Simulation summary

1. amorphous SiO2 with 4.1 OH per nm², reaction O-[C4H12NSi]* + Ru(dmpd)2 → O-Ru(dmpd)* + [C4H12NSi]dmpd (Ru(dmpd)2 = bis(2,4-dimethylpentadienyl)ruthenium) at a full inhibitor layer of bis(dimethylamino)dimethylsilane (bound by SiMe2(NMe2)2 + H* → SiC4H12N* + C2H7N; 2.1 per nm²), less one molecule per cell,, 1.45 nm² cell, gas at 10 Pa: transition-state theory on HSE06-D3(BJ)//r2SCAN+rVV10 (remark: not checked against measurements; from a constrained structure, not a true saddle; one patch of a glass that a learned potential made; the reference layer relaxed to a lower form; the slab has a lower form; with estimated vibrations) log10 of the first-order rate constant for reaction of the adsorbed species, in s⁻¹, at 250 °C -33.0